Computed values

K2CoCl4 (space group P21/c)
functional: r²SCAN+U+rVV10
elastic constant (C11): 23.0 GPa
elastic constant (C12): 16.2 GPa
elastic constant (C13): 11.5 GPa
elastic constant (C22): 38.0 GPa
elastic constant (C23): 15.5 GPa
elastic constant (C33): 32.2 GPa

double perovskite Sr$_2$InNbO$_6$ (space group #14)
functional: HSE06
computed band gap: 5.3 eV